DFT results

Al₅In₃P₃As₂Sb₃ in No. 6 by vdW-DF-C09 (remark: doubtful: it includes the strain energy of another functional's geometry) → ΔH_mix relative to In₈P₃As₂Sb₃ (Pm) and Al₈P₃As₂Sb₃ (Pm) 14.36 meV atom⁻¹